Calculated properties

## WReTe4 (Cm)
rev-vdW-DF2 results
mean distance d_avg of the 6 nearest atoms from the Re site: 2.725 Å